Computed values

| Formula | Symmetry | Method | Result |
|---|---|---|---|
| MgZnO2 (magnesium zinc oxide) | Pmc21, No. 26 | r2SCAN meta-GGA | mean Bader atomic volume of magnesium 5.0 Å^3; mean Bader atomic volume of zinc 10.7 Å^3; mean Bader atomic volume of oxygen 15.7 Å^3 |
| Y3Fe2Si4 (yttrium iron silicide) | C2/m, No. 12 | r2SCAN meta-GGA | mean Bader atomic volume of yttrium 15.3 Å^3; mean Bader atomic volume of iron 15.3 Å^3; mean Bader atomic volume of silicon 21.9 Å^3 |
| Cu2FeGeS4 | Pmn21 | r2SCAN meta-GGA | mean Bader atomic volume of copper 13.6 Å^3; mean Bader atomic volume of iron 13.0 Å^3; mean Bader atomic volume of germanium 13.4 Å^3; mean Bader atomic volume of sulfur 23.5 Å^3 |
| CaAu2F12 (calcium gold fluoride) | P-4m2, No. 115 | r2SCAN+rVV10 | mean Bader atomic volume of calcium 12.3 Å^3; mean Bader atomic volume of gold 11.6 Å^3; mean Bader atomic volume of fluorine 14.5 Å^3 |